{"compound": "reaction C5H6* → C5H5* + H* on the Ir(111) surface", "method": "harmonic transition-state theory on rev-vdW-DF2", "remark": "this method missed its lab check on barriers", "log10 of the forward rate constant in s⁻¹ (200 °C)": 8.2, "log10 of the forward rate constant in s⁻¹ (300 °C)": 9.1, "log10 of the forward rate constant in s⁻¹ (400 °C)": 9.8, "log10 of the backward rate constant in s⁻¹ (300 °C, per site at unit coverages)": 4.7, "log10 of the reaction probability per collision from the gas (300 °C)": 0.0}
{"compound": "cyclo[CH2CH2CH2CH2CH2]* + * → cyclo[CH2CH2CH2CH2CH]* + H* over W(110)", "method": "harmonic transition-state theory on rev-vdW-DF2", "remark": "this method missed its lab check on barriers", "log10 of the forward rate constant in s⁻¹ (200 °C)": 7.4, "log10 of the forward rate constant in s⁻¹ (300 °C)": 8.3, "log10 of the forward rate constant in s⁻¹ (400 °C)": 8.9, "log10 of the backward rate constant in s⁻¹ (300 °C, per site at unit coverages)": 2.0, "log10 of the reaction probability per collision from the gas (300 °C)": -2.7}